{"formula": "Ge₂SbAlSe₅", "sg": "P3m1", "case": "2D slab, 1 layer thick", "xc": "DFT (r2SCAN)", "remark": "doubtful", "electron affinity [eV]": 5.0}
{"formula": "Ga₂AlP₃", "sg": "P3m1", "case": "neutral missing aluminum atom (VAl) (site 1 of 2), 36-site supercell, all Δμ = 0 relative to the elemental phases", "xc": "PBE+D4", "remark": "doubtful: it includes the strain energy of another functional's geometry", "formation energy [eV]": 5.2}
{"formula": "tricobalt tetrasulfide (Co₃S₄)", "sg": "I4₁/amd", "case": "neutral missing sulfur atom (VS), 28-atom host supercell", "xc": "DFT (r2SCAN)", "remark": "doubtful", "density of states within about 0.4 eV of the Fermi level [states/eV per atom]": 0.514, "spin polarisation near the Fermi level [%]": -19.45, "net spin moment of the cell [μB]": 6.636, "largest spin moment on one atom [μB]": 1.848}
{"formula": "fluorite-type cobalt disilicide(111)", "case": "film thickness 9.2 Å", "xc": "optB86b-vdW", "density of states within about 0.2 eV of the Fermi level [states/eV per atom]": 0.722}
{"formula": "In4SeS3", "sg": "Pm", "xc": "DFT-PBEsol", "lattice constant a [Å]": 4.435, "lattice constant b [Å]": 3.990, "lattice constant c [Å]": 10.76}
{"formula": "InGaTeSe", "sg": "Ima2", "xc": "DFT-PBEsol", "formation energy [eV per atom]": -0.4}
{"formula": "RuCoGeSi(001)", "sg": "P2₁", "case": "film thickness 9.4 Å", "xc": "DFT-PBEsol", "net magnetic moment [μB per atom]": 0.2}
{"formula": "TiSn₂Si₃O₁₂", "sg": "P2", "xc": "DFT-PBEsol", "density [g/cm³]": 3.430, "mean distance to the nearest neighbour [Å]": 1.691, "lattice constant a [Å]": 5.740, "lattice constant b [Å]": 5.108, "lattice constant c [Å]": 9.274, "β of the conventional cell [°]": 91.45}